Calculated properties

[HSE06 on r²SCAN geometries] a-InGaZnO₄ cooled at a rate of 3 × 10¹² K/s, In atom (bonded to 5 O; 3.21 Å from the defect) at interstitial H (charge +1; as a hydroxyl; nearest metals Zn at 2.6 Å, Ga at 2.6 Å, Zn at 2.7 Å, In at 2.8 Å and In at 3.2 Å) (remark: such values missed their lab check, which had only other elements; a learned potential made the glass; includes a lasting rearrangement of the glass): C_Q(¹¹⁵In) = 198 MHz